Hf2Fe3Si [P63/mmc] by r²SCAN, with independent particles => film's extinction coefficient k at 248 nm 2.01, film's refractive index n at 248 nm 2.00
Sc6FeAl2 [Fm-3m] by DFT-r2SCAN => bulk modulus 65 GPa